VWCo2Si2 (Pmc21), (010) surface, 6.8 Å film by PBEsol -> electronic density of states near the Fermi level (within about 0.2 eV) 1.139 states/eV per atom
TiNbGe4 (F222), (110) surface, 4.3 Å film by LDA -> electronic density of states near the Fermi level (within about 0.2 eV) 0.555 states/eV per atom
CoFe4 (#139), (001) surface, 7.1 Å thick film by r²SCAN+rVV10 -> electronic density of states near the Fermi level (within about 0.2 eV) 1.072 states/eV per atom, spin polarization near the Fermi level -69.65 %, largest single-site spin moment (m_max) 3.149 μB
distrontium cuprate (Sr2CuO3) (#71), (100) surface, 3.6 Å thick film by BLYP -> electronic density of states near the Fermi level (within about 0.2 eV) 0.349 states/eV per atom
Ga2NAs (#160) by PBE+D3(BJ) -> electronic density of states near the Fermi level (within about 0.2 eV) 0.190 states/eV per atom
ordered W0.5Mo0.5 (#65), (010) surface, 9.0 Å thick film by PBE -> electronic density of states near the Fermi level (within about 0.2 eV) 0.831 states/eV per atom
hcp Ag (P63/mmc), (0001) surface, 9.6 Å film by PBE -> electronic density of states near the Fermi level (within about 0.2 eV) 0.308 states/eV per atom
NbGeCSi (#156), (11-20) surface, 3.7 Å thick film by PW91 (remark: doubtful) -> electronic density of states near the Fermi level (within about 0.2 eV) 0.600 states/eV per atom